DFT results

Within HSE06 (partly with r2SCAN force constants) + T-matrix, Zr at the Si position (Zr_Si) in 4H-silicon carbide [P6_3mc, hexagonal] (polytype 4H, cubic (k) Si lattice site, charge state 0) (remark: not checked against measurements; from a small supercell, whose images affect the defect strongly) is found to have a phonon-scattering resonance frequency f_res of 4.2 THz.